Computed values

| Compound | Space group | Functional | Result |
|---|---|---|---|
| AlB4N4P | Cm | r²SCAN | density 3.331 g/cm³; mean distance to the nearest neighbour 1.637 Å; lattice constant a 14.53 Å; lattice constant b 2.797 Å; lattice constant c 4.003 Å; β of the conventional cell 105.6 ° |
| MoAlCu4 | C2 | GGA-PBEsol | density 8.236 g/cm³; mean distance to the nearest neighbour 2.573 Å; lattice constant a 7.793 Å; lattice constant b 4.463 Å; lattice constant c 5.042 Å; β of the conventional cell 119.9 ° |
| HfC2 | Cmmm | r²SCAN | density 10.87 g/cm³; mean distance to the nearest neighbour 1.684 Å; mean distance from C to its 3 nearest neighbours 2.022 Å |
| Ta2TiNb3Pt2 | C2 | r²SCAN | density 13.15 g/cm³; mean distance to the nearest neighbour 2.634 Å; lattice constant a 7.302 Å; lattice constant b 7.297 Å; lattice constant c 5.112 Å; β of the conventional cell 90.12 ° |